Simulation summary

PBEsol predicts that Sn at the Te position (SnTe) in TeZn [P6$_{4}$22] (1 out of 12) has a calculated HOMO-LUMO gap of 0.000 eV.